Relaxed structures from a DFT study of Mn on In's site at the In core of the 90° Shockley partial in InP (F-43m)

They can include metastable forms and reference structures, such as a clean host or a free molecule. Learned potentials proposed many of the starting structures, and made any amorphous part.

The defect in the dipole's cell (In287MnP288, net moment 4 μB), relaxed in r2SCAN:
576
Lattice="20.4103 -20.5032 0.021 22.9027 20.5032 -0.0398 0 0 16.707" pbc="T T T"
P 11.416 -10.671 0.02
P 21.134 -7.263 0.006
P 28.301 -7.262 0.002
In 8.95 -6.383 0.012
In 23.543 -6.397 0.003
In 30.701 -6.424 0.021
P 30.775 -3.864 0.004
P 37.693 -3.919 -0.006
P 8.857 -3.823 0.006
P 23.687 -3.837 0
In 18.923 -2.984 0
In 8.164 0.472 0.033
P 36.882 2.937 -0.009
P 22.064 2.99 -0.009
P 15.01 3.115 0.005
In 10.284 3.948 0.002
In 17.388 3.913 0.009
In 24.486 3.865 -0.013
P 24.597 6.421 -0.007
P 31.881 6.358 0.033
P 17.444 6.453 0.01
In 34.305 7.246 -0.009
In 12.662 7.277 -0.007
In 19.838 7.292 -0.001
In 27.02 7.264 -0.003
P 12.651 9.811 -0.009
P 19.845 9.841 0.003
P 27.052 9.828 -0.009
In 15.047 10.644 0.033
In 22.241 10.701 -0.01
In 29.471 10.681 0.002
P 29.439 13.247 -0.02
P 22.19 13.258 -0.017
In 17.393 14.04 -0.007
In 24.595 14.111 -0.025
In 19.64 17.5 -0.035
In 31.872 3.774 0.101
P 15.007 13.187 0.082
In 14.537 0.607 0.221
In 33.178 -3.067 0.264
P 33.928 -0.611 0.875
In 12.072 0.609 1.554
P 36.005 -0.614 1.757
In 12.673 -6.319 2.04
P 12.764 -3.737 1.954
P 30.032 -0.491 1.998
In 25.369 0.446 1.994
In 40.872 0.448 2.028
In 6.741 3.919 2.045
In 9.058 7.309 2.048
In 23.231 17.517 2.042
P 22.88 20.067 2.008
P 17.633 -17.506 2.086
In 20.043 -16.65 2.084
P 19.916 -14.094 2.088
P 27.081 -14.043 2.07
In 15.028 -13.269 2.097
In 22.321 -13.242 2.084
P 15.035 -10.686 2.093
P 22.286 -10.684 2.088
P 29.448 -10.66 2.084
In 31.86 -9.881 2.094
In 10.213 -9.772 2.113
In 17.461 -9.824 2.096
In 24.684 -9.818 2.087
P 17.512 -7.254 2.101
P 24.718 -7.264 2.088
P 31.846 -7.348 2.092
P 10.23 -7.183 2.099
In 19.94 -6.403 2.095
In 27.117 -6.415 2.085
P 27.22 -3.859 2.076
P 5.23 -3.817 2.1
P 20.089 -3.841 2.101
In 36.516 -3.122 2.098
In 22.516 -2.966 2.084
In 29.618 -3.029 2.088
In 7.65 -2.921 2.13
In 15.286 -2.931 2.069
P 15.899 -0.439 2.127
P 22.921 -0.424 2.061
In 4.789 0.435 2.115
In 18.274 0.432 2.113
P 4.393 2.98 2.067
P 18.51 2.987 2.093
P 25.702 2.992 2.063
P 11.436 3.052 2.052
In 35.545 3.712 2.08
In 28.163 3.82 2.069
In 20.904 3.86 2.088
In 13.798 3.962 2.068
P 35.508 6.315 2.066
P 21.006 6.416 2.088
P 28.241 6.39 2.078
P 13.847 6.49 2.094
In 30.676 7.236 2.125
In 16.254 7.278 2.1
In 23.408 7.283 2.085
P 16.249 9.82 2.116
P 23.438 9.843 2.081
P 30.703 9.82 2.09
In 18.64 10.674 2.093
In 25.849 10.699 2.079
P 18.588 13.224 2.091
P 25.814 13.261 2.069
In 20.975 14.094 2.073
In 28.229 14.125 2.074
P 20.845 16.649 2.053
In 34.228 -6.522 2.216
P 7.244 -0.377 2.225
P 33.034 2.878 2.236
P 34.166 -3.99 2.385
In 32.355 0.399 2.633
P 12.345 -0.437 3.897
In 28.821 0.425 4.038
In 37.107 0.423 3.988
In 11.634 -2.9 4.101
P 3.535 -0.45 4.143
P 26.427 -0.436 4.135
P 39.595 -0.433 4.054
In 1.131 0.434 4.137
P 14.93 2.978 4.134
P 7.877 3.117 4.141
In 39.291 3.838 4.129
In 10.26 3.963 4.138
P 10.258 6.499 4.13
P 24.438 16.648 4.136
In 19.642 17.531 4.131
P 21.227 -17.518 4.177
In 23.621 -16.656 4.178
P 16.279 -14.102 4.179
P 23.505 -14.103 4.177
In 18.698 -13.247 4.176
In 25.894 -13.238 4.176
P 11.42 -10.685 4.192
P 18.676 -10.684 4.179
P 25.852 -10.69 4.177
In 28.246 -9.855 4.175
In 13.833 -9.776 4.176
In 21.09 -9.83 4.177
P 21.135 -7.27 4.179
P 28.246 -7.318 4.177
P 13.861 -7.19 4.161
In 30.66 -6.578 4.185
In 16.309 -6.368 4.188
In 23.542 -6.402 4.176
In 9.028 -6.247 4.189
P 30.638 -4.06 4.16
P 37.705 -3.894 4.2
P 16.427 -3.802 4.202
P 23.677 -3.845 4.172
P 9.064 -3.637 4.189
In 3.937 -2.993 4.176
In 18.895 -2.966 4.187
In 26.085 -2.983 4.164
P 19.343 -0.432 4.246
In 14.734 0.408 4.218
In 21.777 0.439 4.184
P 29.353 2.946 4.18
P 22.084 2.989 4.171
P 36.857 2.97 4.15
In 17.319 3.84 4.172
In 24.505 3.857 4.157
P 31.877 6.35 4.235
P 17.411 6.396 4.185
P 24.615 6.42 4.165
In 34.309 7.228 4.161
In 12.655 7.305 4.179
In 19.807 7.257 4.175
In 27.036 7.279 4.163
P 12.643 9.84 4.178
P 19.828 9.811 4.177
P 27.079 9.849 4.162
In 15.053 10.628 4.211
In 22.224 10.681 4.17
In 29.501 10.727 4.171
P 22.174 13.238 4.161
P 29.508 13.311 4.154
In 17.394 14.057 4.185
In 24.575 14.093 4.154
In 8.365 0.602 4.348
In 31.855 3.766 4.32
P 15.027 13.163 4.258
In 32.928 -3.108 4.464
P 32.242 -0.629 5.106
In 10.836 0.6 5.645
P 30.163 -0.631 5.951
P 36.132 -0.489 6.139
In 40.823 0.433 6.149
In 29.579 -3.123 6.236
In 7.605 -2.927 6.247
P 6.98 -0.439 6.244
P 4.378 2.984 6.249
P 11.436 3.042 6.183
In 13.823 3.869 6.23
In 28.129 3.852 6.243
P 13.838 6.421 6.245
In 9.058 7.298 6.225
In 25.844 10.679 6.249
P 25.8 13.239 6.239
In 20.969 14.097 6.247
In 28.214 14.098 6.235
P 20.833 16.653 6.225
In 23.22 17.521 6.222
P 22.853 20.071 6.181
P 17.604 -17.516 6.263
In 20.019 -16.659 6.266
P 19.903 -14.101 6.269
P 27.08 -14.058 6.274
In 15.07 -13.225 6.27
In 22.31 -13.249 6.269
P 15.051 -10.654 6.263
P 22.276 -10.691 6.27
P 29.448 -10.665 6.264
In 31.853 -9.862 6.289
In 10.215 -9.777 6.277
In 17.477 -9.815 6.267
In 24.675 -9.828 6.267
P 17.524 -7.253 6.264
P 24.703 -7.275 6.268
P 31.844 -7.327 6.296
P 10.229 -7.187 6.272
In 19.949 -6.404 6.268
In 27.106 -6.446 6.27
In 12.666 -6.308 6.27
P 5.199 -3.851 6.253
P 27.184 -3.894 6.264
P 20.095 -3.846 6.267
P 12.736 -3.721 6.281
In 22.521 -2.975 6.264
In 36.503 -3.032 6.27
In 15.239 -2.919 6.311
P 22.925 -0.434 6.277
In 4.614 0.426 6.265
In 18.114 0.435 6.324
In 25.339 0.459 6.254
P 18.483 2.979 6.264
P 25.684 3.003 6.258
In 20.891 3.844 6.255
In 35.637 3.837 6.276
In 6.744 3.897 6.253
P 20.999 6.403 6.261
P 28.23 6.413 6.26
P 35.557 6.401 6.252
In 16.233 7.256 6.273
In 23.404 7.267 6.252
In 30.664 7.26 6.301
P 16.242 9.801 6.297
P 23.432 9.827 6.254
P 30.699 9.835 6.265
In 18.635 10.656 6.265
P 18.59 13.205 6.263
In 34.237 -6.514 6.36
P 15.652 -0.381 6.443
P 33.217 2.939 6.415
P 34.186 -3.976 6.465
In 33.824 0.451 6.812
P 10.541 -0.44 8.009
In 29.114 0.432 8.183
In 37.355 0.395 8.189
P 13.884 -7.219 8.343
P 37.69 -3.92 8.349
P 8.848 -3.822 8.346
In 3.956 -2.991 8.347
In 26.095 -2.958 8.346
In 11.259 -2.904 8.262
P 26.62 -0.431 8.267
P 39.754 -0.448 8.286
In 1.099 0.429 8.34
In 8.148 0.41 8.316
In 21.737 0.441 8.349
P 36.879 2.934 8.347
P 7.93 2.984 8.31
P 29.389 2.975 8.309
P 14.998 3.104 8.343
In 39.29 3.848 8.327
In 10.274 3.924 8.254
In 24.483 3.862 8.344
P 24.595 6.418 8.348
P 10.252 6.462 8.303
In 34.306 7.245 8.344
In 12.655 7.267 8.325
P 12.648 9.803 8.339
P 27.05 9.823 8.344
In 22.235 10.692 8.342
P 22.179 13.248 8.336
P 29.437 13.24 8.331
In 17.39 14.038 8.347
In 24.582 14.099 8.327
P 24.45 16.655 8.309
In 19.636 17.499 8.321
P 21.225 -17.519 8.355
In 23.621 -16.657 8.361
P 16.28 -14.093 8.363
P 23.513 -14.099 8.357
In 18.699 -13.24 8.362
In 25.896 -13.207 8.354
P 11.416 -10.671 8.372
P 18.673 -10.677 8.36
P 25.873 -10.658 8.356
In 13.837 -9.796 8.358
In 21.087 -9.824 8.359
In 28.275 -9.819 8.355
P 21.133 -7.263 8.361
P 28.3 -7.267 8.359
In 8.946 -6.379 8.359
In 16.328 -6.397 8.359
In 23.543 -6.397 8.358
In 30.699 -6.427 8.375
P 30.773 -3.868 8.358
P 16.47 -3.839 8.361
P 23.686 -3.837 8.354
In 18.919 -2.987 8.363
P 3.516 -0.453 8.375
P 19.32 -0.448 8.381
P 22.06 2.988 8.352
In 17.377 3.904 8.354
P 17.438 6.445 8.361
P 31.882 6.357 8.386
In 19.831 7.285 8.35
In 27.019 7.261 8.351
P 19.838 9.834 8.356
In 15.043 10.639 8.383
In 29.47 10.677 8.355
P 15.005 13.183 8.434
In 31.873 3.774 8.454
In 33.173 -3.065 8.616
In 14.539 0.595 8.568
P 33.926 -0.613 9.227
In 12.005 0.66 9.755
P 36.003 -0.612 10.123
P 12.722 -3.685 10.312
P 11.438 3.088 10.338
P 17.629 -17.508 10.445
In 20.038 -16.651 10.447
P 19.915 -14.095 10.446
P 27.09 -14.075 10.427
In 22.319 -13.243 10.445
P 15.034 -10.686 10.448
P 22.285 -10.685 10.444
P 29.452 -10.684 10.439
In 31.859 -9.889 10.443
In 24.683 -9.819 10.443
P 31.845 -7.355 10.445
P 24.718 -7.265 10.442
P 10.228 -7.183 10.446
In 27.118 -6.418 10.441
In 12.659 -6.281 10.397
P 27.222 -3.862 10.431
P 5.207 -3.836 10.447
In 22.517 -2.969 10.44
In 29.619 -3.031 10.441
In 15.258 -2.944 10.428
P 30.034 -0.492 10.353
P 22.925 -0.427 10.423
In 4.758 0.415 10.424
In 25.372 0.445 10.351
In 40.862 0.445 10.401
P 4.412 2.97 10.415
P 18.487 2.981 10.448
P 25.702 2.991 10.419
In 35.546 3.711 10.436
In 28.163 3.82 10.423
In 6.782 3.88 10.398
In 20.888 3.852 10.444
In 13.801 3.98 10.396
P 35.508 6.314 10.421
P 20.997 6.409 10.442
P 28.24 6.389 10.433
P 13.844 6.502 10.435
In 9.067 7.279 10.397
In 16.253 7.281 10.449
In 23.4 7.276 10.438
P 23.431 9.835 10.434
P 30.703 9.819 10.444
In 18.638 10.673 10.446
In 25.842 10.689 10.431
P 18.586 13.223 10.445
P 25.804 13.25 10.42
In 20.972 14.091 10.427
In 28.218 14.109 10.421
P 20.841 16.645 10.408
In 23.227 17.513 10.399
P 22.865 20.061 10.401
In 15.027 -13.269 10.452
In 10.213 -9.772 10.463
In 17.461 -9.826 10.451
P 17.513 -7.258 10.458
In 19.941 -6.407 10.451
P 20.091 -3.845 10.459
In 36.517 -3.119 10.454
In 7.621 -2.938 10.455
P 7.203 -0.408 10.503
P 15.821 -0.442 10.527
In 18.218 0.428 10.495
In 30.676 7.235 10.479
P 16.247 9.82 10.468
In 34.227 -6.524 10.568
P 33.034 2.878 10.591
P 34.166 -3.992 10.736
In 32.357 0.398 10.985
P 12.031 -0.34 12.265
In 37.114 0.423 12.343
P 39.598 -0.436 12.427
In 28.825 0.425 12.392
In 10.283 3.91 12.438
P 21.244 -17.52 12.531
In 23.644 -16.667 12.527
P 16.278 -14.103 12.533
P 23.513 -14.111 12.531
In 18.697 -13.248 12.532
In 25.901 -13.245 12.522
P 11.418 -10.682 12.545
P 18.676 -10.686 12.533
P 25.855 -10.696 12.529
In 28.251 -9.865 12.526
In 13.829 -9.771 12.525
In 21.089 -9.832 12.531
P 21.138 -7.273 12.532
P 28.249 -7.326 12.53
P 13.856 -7.181 12.506
In 30.661 -6.582 12.538
In 16.308 -6.371 12.543
In 23.542 -6.402 12.528
In 9.018 -6.268 12.535
P 30.64 -4.062 12.513
P 23.681 -3.847 12.525
P 9.031 -3.666 12.523
In 3.944 -2.991 12.527
In 18.891 -2.971 12.54
In 26.088 -2.983 12.517
In 11.564 -2.882 12.463
P 3.583 -0.444 12.517
P 26.434 -0.437 12.488
In 1.166 0.433 12.507
In 21.765 0.437 12.537
Mn 7.955 0.637 12.509
P 29.355 2.947 12.534
P 7.928 3.022 12.494
P 14.89 2.99 12.485
P 22.076 2.986 12.524
P 36.857 2.97 12.507
In 17.3 3.834 12.526
In 39.291 3.838 12.487
In 24.499 3.855 12.51
P 17.401 6.392 12.538
P 24.61 6.418 12.518
P 10.262 6.454 12.487
In 34.308 7.23 12.514
In 12.65 7.299 12.524
In 19.801 7.253 12.529
In 27.032 7.276 12.517
P 12.639 9.833 12.53
P 19.826 9.809 12.53
P 27.074 9.845 12.515
In 22.223 10.68 12.523
In 29.497 10.721 12.524
P 22.176 13.237 12.515
P 29.499 13.302 12.505
In 17.392 14.055 12.539
In 24.578 14.094 12.507
P 24.445 16.65 12.491
In 19.645 17.529 12.489
P 37.707 -3.897 12.554
P 16.422 -3.805 12.554
P 19.327 -0.435 12.602
In 14.568 0.431 12.556
P 31.877 6.35 12.589
In 15.05 10.624 12.563
P 15.025 13.16 12.611
In 31.856 3.766 12.674
In 32.931 -3.111 12.815
P 32.246 -0.632 13.459
P 30.168 -0.63 14.303
P 36.133 -0.49 14.489
In 40.846 0.435 14.508
In 11.313 0.65 14.453
P 22.881 20.074 14.545
P 17.613 -17.514 14.616
In 20.03 -16.661 14.616
P 19.907 -14.103 14.622
P 27.093 -14.062 14.619
In 22.313 -13.251 14.618
In 15.069 -13.225 14.621
P 15.05 -10.655 14.609
P 22.278 -10.692 14.622
P 29.454 -10.675 14.616
In 31.856 -9.863 14.644
In 10.215 -9.778 14.632
In 17.477 -9.817 14.619
In 24.675 -9.827 14.614
P 17.527 -7.256 14.615
P 24.705 -7.274 14.62
P 10.226 -7.188 14.625
In 19.951 -6.406 14.619
In 27.107 -6.445 14.62
In 12.663 -6.31 14.615
P 20.099 -3.85 14.615
P 27.187 -3.894 14.617
P 5.222 -3.829 14.608
P 12.727 -3.714 14.613
In 29.582 -3.121 14.588
In 22.523 -2.977 14.615
In 36.506 -3.034 14.623
In 7.638 -2.927 14.6
P 7.231 -0.389 14.55
P 22.932 -0.437 14.618
In 4.778 0.422 14.591
In 25.343 0.46 14.602
P 4.422 2.975 14.594
P 18.47 2.979 14.616
P 25.684 3.003 14.608
P 11.438 3.14 14.583
In 20.883 3.843 14.606
In 35.638 3.84 14.63
In 6.785 3.897 14.581
In 13.869 3.917 14.607
In 28.13 3.853 14.596
P 20.996 6.404 14.614
P 28.23 6.414 14.613
P 35.555 6.404 14.606
P 13.839 6.455 14.605
In 9.071 7.286 14.578
In 16.243 7.268 14.63
In 23.403 7.27 14.605
P 23.435 9.831 14.608
P 30.698 9.836 14.619
In 18.639 10.661 14.619
In 25.847 10.687 14.603
P 18.595 13.209 14.617
P 25.811 13.251 14.593
In 20.975 14.1 14.601
In 28.225 14.113 14.588
P 20.844 16.656 14.58
In 23.232 17.524 14.578
P 31.845 -7.328 14.65
In 34.238 -6.515 14.714
In 15.235 -2.913 14.658
In 18.071 0.438 14.661
In 30.664 7.26 14.655
P 16.245 9.81 14.651
P 34.188 -3.977 14.819
P 15.583 -0.362 14.757
P 33.218 2.939 14.77
In 33.831 0.452 15.161
P 10.543 -0.493 16.547
In 29.113 0.433 16.535
In 37.359 0.4 16.532
In 11.291 -2.983 16.639
P 26.619 -0.43 16.619
P 39.755 -0.448 16.632
P 21.241 -17.52 16.701
In 23.637 -16.66 16.697
P 16.281 -14.091 16.714
P 23.518 -14.101 16.703
In 18.7 -13.239 16.712
In 25.897 -13.2 16.694
P 18.674 -10.676 16.713
P 25.874 -10.652 16.702
In 13.84 -9.804 16.705
In 21.088 -9.824 16.71
In 28.276 -9.813 16.701
P 13.889 -7.229 16.681
In 16.329 -6.396 16.705
P 16.475 -3.837 16.7
In 3.98 -2.975 16.705
In 26.095 -2.957 16.697
P 3.627 -0.426 16.704
P 19.331 -0.446 16.692
In 1.176 0.431 16.676
In 21.744 0.443 16.682
P 7.934 3.026 16.683
P 29.389 2.975 16.661
In 39.294 3.85 16.676
P 10.257 6.479 16.674
P 24.472 16.669 16.664
